Simulation summary

- ordered Hf0.5Zr0.5O2 (space group Pc), Sc_Hf–V_O center, 2Hf+2Zr-coordinated O site (mean 2.19 Å), net spin polarization 1 μB in the -2 charge state and 0 μB in the -3 charge state, -3 state taken in its metastable configuration: DD-r2SCAN (remark: the pair isn't bound at some charges; such values missed their lab check) Franck–Condon relaxation energy in charge state -2 after a vertical transition from charge state -3 0.76 eV, Huang–Rhys factor S for relaxation in charge state -2 from the geometry of charge state -3 17, effective vibrational quantum ħΩ at charge -2 along the generalized coordinate Q between charge states -2 and -3 34 meV, Franck–Condon relaxation energy in charge state -3 after a vertical transition from charge state -2 0.66 eV, Huang–Rhys factor S for relaxation in charge state -3 from the geometry of charge state -2 15, effective vibrational quantum ħΩ at charge -3 along the generalized coordinate Q between charge states -2 and -3 33 meV
- Si-H oxidation of SiH3-H by ClO⁻(aq), stepwise oxidative pathway, 1 M etchant, 3 added explicit waters: r2SCAN-D4/SMD//B3LYP-D4 (remark: this method missed its lab check; the change with temperature is unreliable; only the oxidant's O transfer was searched, and its Cl transfer may be much faster) log₁₀(k_TST/s⁻¹) per bond (80 °C, [etchant] = 1 M) 3.0
- monoclinic HfO2 (space group P21/c), C on O's site next to S on O's site, charge -1, spin 1/2, on the O site with 4 Hf at a mean 2.20 Å and the O site with 3 Hf at a mean 2.08 Å, about C1 symmetry, nucleus: Hf with 6 O at 2.09 to 2.21 Å and 1 S at 2.42 Å, 4.55 Å from the atom with the most spin: DD-PBE0 on HSE06 geometries (remark: this charge is never the stable one) spin-up minus spin-down electron count in the atom's Voronoi cell 0.039 electrons
- amorphous SiO2 with 4.1 F per nm², etch step (*O)SiF3 + CHF3(g) → *OCHF2 + SiF4(g) (CHF3 breaking the last Si-O back bond; once the site has reacted with 2 HF), at the Si that starts bonded to F at 1.56, F at 1.57, F at 1.57 and O at 1.60 Å, whose 1.60 Å bond breaks, 1.45 nm² cell: r2SCAN+rVV10 (remark: this method missed its lab check on barriers; a lower path may exist; one patch of a glass that a learned potential made; one site of one small amorphous model; the surface is metastable, as it has a lower form) barrier height ΔE‡ above the adsorbed pre-reaction complex 2.92 eV, E(TS) − E(separated reactants) 2.57 eV, ΔE‡_rev (adsorbed products → TS) 2.88 eV, maximum energy increase from any state to any later state along the reaction path, counting desorption 2.92 eV
- clean InAs(110), reaction CBr4(g) → CBr3* + Br* (dissociative adsorption; CBr3 goes to the In atom and Br to the As atom) at two bonded surface atoms (bare In and bare As), 1.57 nm² cell: r2SCAN+rVV10 (remark: other bonds change too) ΔE_ZPE of the product state, referenced to the separated reactants -0.01 eV
- 4H-silicon carbide, N_C–V_C center, C(h) and C(k) sites, total magnetization 1 μ_B (q = +2) and 0 μ_B (q = +1): DD-r2SCAN + one-dimensional multiphonon theory with HSE06 coupling (remark: a lower electronic state was found; the pair isn't bound at some charges; such values missed their lab check badly, and real capture can be far faster) direct multiphonon hole capture cross-section at 300 K, charge state +1 8.4e-20 cm²
- HF-treated Al2O3(1-102) (alpha phase, bare before treatment, 8.2 molecules adsorbed per nm²), 1.22 nm² supercell: HSE06//r2SCAN+rVV10 HOMO level of the slab's upper half relative to vacuum -10.72 eV
- ZrO2(-111) (monoclinic, clean surface), N atom (bonded to 2 C and Si) of intact adsorbed SiH2(NEt2)2, surface concentration Γ = 0.75 nm⁻²: HSE06 ΔSCF on r2SCAN+rVV10 geometries (remark: not checked against measurements) N 1s XPS binding-energy shift relative to N bonded to 2 C and Si in gaseous bis(diethylamino)silane (BDEAS) -0.46 eV
- cubic boron arsenide, Zn dopant on a B site, ground-state configuration in each charge state: DD-r2SCAN (remark: not checked against measurements) relaxation volume of the defect with charge 0 14.3 Å3, biaxial strain coefficient of the formation energy, (001) plane, tensile strain positive, charge state q = 0 -200 meV/%, strain derivative of the defect formation energy for uniaxial stress along [110] (tensile strain positive), charge state 0, minimum over defect orientations -125 meV/%, maximum ∂E_form/∂ε over orientations, uniaxial tension along [110] with lateral relaxation, charge state 0 -71 meV/%
- diffusion of the interstitial O along the Σ5 (310)[001] symmetric tilt grain boundary in fluorite NiSi2: PBEsol (remark: not checked against measurements) migration energy along [001] 1.22 eV, migration energy along [1-30] 1.67 eV, excess migration barrier over bulk for the easiest direction 0.48 eV, migration barrier in the easiest direction minus the bulk's, plus the segregation energy -1.11 eV
- polar Pca2₁ phase of HfO2 with 6.25 cat.% Tm and compensating vacancies on 1.56% of O sites, zero stress, single Hf30Tm2O63 SQS, homogeneous polarization switching via Pbcm, O ions crossing the cation planes: LDA (remark: the same calculation in r2SCAN+rVV10 missed its lab check; real films switch at far lower fields) intrinsic Ec from the steepest slope of the path (forward) 19.8 MV/cm, ideal coercive field from the steepest point of the switching energy profile, backward 18.7 MV/cm
- [Sc(C2O4)2(H2O)3]⁻(aq), pentagonal bipyramidal, singlet, ligand bound by 4 carboxyl O; ligand, in any protonation state: oxalate: ωB97M-V/SMD//B3LYP-D4 with 12 explicit outer waters intrinsic atomic orbital charge summed over the explicit outer waters -0.02 e